DFT results

According to ωB97M-V//r²SCAN+rVV10, the reaction Sc(CH3COO)2* + F* → Sc vacancy + ScF(CH3COO)2(g) at a top Sc atom (originally bonded to 5 F) on ScF3(100) at its fivefold site (1.62 nm² cell) (remark: not checked against measurements; a state may be metastable; includes a rearrangement of the surface; the vacancy's form may be peculiar to r2SCAN+rVV10) has an E_des of the etch product of 6.01 eV. According to RPBE//r²SCAN+rVV10, the reaction Sn(C2H5)4* → Sn vacancy + Sn(C2H5)4(g) at a top Sn atom (originally bonded to 6 F) on SnF4(001) (1.65 nm² cell) (remark: not checked against measurements; a ligand is more a radical than an anion; a state is an ion pair, not a neutral adsorbed molecule; a state may be metastable; its electronic state is in doubt) has an E_des of the etch product of -0.44 eV. At the RPBE//r²SCAN+rVV10 level, the reaction Ga(HCOO)3* → Ga vacancy + Ga(HCOO)3(g) at a top Ga atom (originally bonded to 6 F) on hexacoordinate site on the (01-12) face of GaF3 (cell area 2.01 nm²) (remark: not checked against measurements; a state may be metastable) shows an E_des of the etch product of 1.45 eV. At the ωB97M-V//r²SCAN+rVV10 level, the reaction Zr(SCH3)2* + 2 F* → Zr vacancy + ZrF2(SCH3)2(g) at a top Zr atom (originally bonded to 6 F; already out on the surface, 6.4 Å from its lattice site) on fluorinated (-111) surface of monoclinic ZrO2 with 18.0 F atoms per nm² (for a reconstructed variant of the surface, lateral cell area 1.33 nm²) (remark: not checked against measurements; a state may be metastable; includes a rearrangement of the surface; the surface has many rebuilt forms, and lower ones may exist; the surface is metastable, as it has a lower form) shows an E_des of the etch product of 3.65 eV.